Calculations on Cd4MnSe4Te in I-4 with r2SCAN meta-GGA yield an E_form of -0.75 eV atom⁻¹.

With HSE06 hybrid DFT, we obtain for Mo₂As₂P in #8 (remark: doubtful: it includes the strain energy of another functional's geometry) an E_form of -0.38 eV atom⁻¹.

Calculations on CdZnSSe in P63mc with DFT (PBEsol) yield an E_form of -0.65 eV atom⁻¹.

Calculations on PdIn₂ in #140 with TM yield an E_form of -0.43 eV atom⁻¹.

With rev-vdW-DF2, we obtain for Mo₃Se₄Te₂ in #156 an E_form of -0.51 eV atom⁻¹.

Calculations on LaMn₂ in #227 with vdW-DF (remark: not the ground state) yield an E_form of 0.27 eV atom⁻¹.

With BLYP, we obtain for Co₂Pt₃Ni₂ in #107 (remark: doubtful: it includes the strain energy of another functional's geometry) an E_form of 0.04 eV atom⁻¹.

Calculations on NaLi₂Y₃S₆ in #12 with r²SCAN+SOC yield an E_form of -2.15 eV atom⁻¹.